Simulation summary

ordered Ga$_{0.8}$Al$_{0.2}$As$_{0.6}$Sb$_{0.4}$ [No. 44], +0.75% biaxial strain parallel to (100); vdW-DF-cx (remark: doubtful: the gap is so narrow that the bands may be crossed or inverted); calculated direct band gap: 0.123 eV